## NbIr3 (Pm-3m)
CHGNet 0.3.0 (machine-learned potential) results
bulk modulus: 261 GPa

## Fe3Pt2 (P4/mmm), spins ferromagnetic
PBEsol results
transverse speed of sound in a polycrystal: 2.557 km/s
elastic Debye temperature: 362.1 K